DFT results

Crystal  Method  Remark  Rate per path of hopping in the second easiest direction (25 °C) [s⁻¹]  Rate per path of hopping in the second easiest direction (100 °C) [s⁻¹]  Rate per path of hopping in the second easiest direction (250 °C) [s⁻¹]  Rate per path of hopping in the second easiest direction (400 °C) [s⁻¹]
isolated Ag adatom on siloxane-terminated α-quartz SiO2(0001)  transition-state theory on r2SCAN+rVV10  this method missed its lab check on barriers; the search for paths was incomplete; a saddle lies slightly off the traced path; the prefactor is assumed, and may be tenfold off; only a scale, as the barrier is under 3 kT  4.4e+11  9.4e+11  2.4e+12  4.3e+12
single Bi adatom on uncoated AlN(10-10)  transition-state theory on PBEsol with r2SCAN+rVV10's prefactor  the same calculation in r2SCAN+rVV10 missed its lab check on barriers  1.1e-12  1.2e-07  0.059  86
one Na adatom on H/Ge(100)-(2×1) with H–Ge–Ge–H dimers  transition-state theory on HSE06//r2SCAN+rVV10 with r2SCAN+rVV10's prefactor  the same calculation in r2SCAN+rVV10 missed its lab check on barriers; it lies within the top layers, so is no ordinary adatom; may depend on the cell and k-mesh  2.2e+07  1.9e+08  2.3e+09  8.9e+09
a single In adatom on bare anatase TiO2(101)  transition-state theory on r2SCAN+rVV10  this method missed its lab check on barriers; the search for paths was incomplete; a saddle lies slightly off the traced path  0.00032  0.51  2300  240000
a single Ta adatom on Cu(110) under 3% of biaxial compression  transition-state theory on r2SCAN+rVV10  not checked against measurements; the adatom is metastable, as it's lower once it enters or rearranges the surface; the adatom is partly embedded, or the surface buckles under it  2.8e-31  1.4e-22  1.2e-12  3.6e-07
isolated F atom on the clean (10-10) surface of wurtzite-phase ZnO  transition-state theory on HSE06//r2SCAN+rVV10 with r2SCAN+rVV10's prefactor  the same calculation in r2SCAN+rVV10 missed its lab check on barriers; the program warned about an electronic state  3.7e-09  6.9e-05  5.1  2600
single Y adatom on uncoated RuAl(110)  transition-state theory on rev-vdW-DF2  the same calculation in r2SCAN+rVV10 missed its lab check on barriers  0.064  33  42000  2.2e+06